DFT results

| Formula | System | Theory | Remark | C–H bond length [Å] | C-C bond length (min) [Å] | Largest bond length d(C–C) [Å] | C–Co bond length [Å] | Height above the topmost non-hydrogen atom of the adsorbate-free surface [Å] |
|---|---|---|---|---|---|---|---|---|
| adsorbate-free Ti(0001) | C atom (in C6H5CoO; bonded to H, 2 C and Co; one of 4 alike) of the adsorbed product of the step CoCp(CO)2 → Co(C5H5)(CO)* + CO*, adsorbed at a surface density of 0.84 × 10¹⁴ per cm² | r2SCAN+rVV10 | the product may have lower forms | 1.08 | 1.41 | 1.43 | 2.14 | 3.3 |